First-principles data

InGaTeS5 [P1]
functional: HSE06
average electron effective mass: 0.85 m_e